DFT results

Ge (P43212), +1.5% uniaxial strain along [110] by GFN1-xTB (tight binding) => strain energy 1.409 meV/atom, tension-positive uniaxial stress 1.347 GPa
AlWMoNi (F-43m) by MACE-MPA-0 (machine-learned potential) => formation enthalpy -0.01 eV/atom
Co2MnO5 (C2/c) by PBE+U => maximum site-projected spin moment 3.020 Bohr magnetons
In4AlGa3N7P (Pm), +1.5% (001) biaxial strain by GFN1-xTB (tight binding) => atomic volume 16.1 Å³/atom
TiGe3O8 (C2/m), +2% (010) biaxial strain by rigid-ion Morse (force field) => atomic volume 9.9 Å³/atom
SrCaZrTiO6 (I-4), +2% uniaxial strain along [100] by rigid-ion Morse (force field) => atomic volume 12.8 Å³/atom
CoPd (P-6m2) by AM05 => magnetic moment 1.11 μB/atom [lab value: CoPd (phase not stated): saturation moment per atom 1.16 μB]
AlTaO4 (I-4m2), same cell size and shape as ScTaO4 by HSE06 => theoretical direct gap Eg,dir 3.880 eV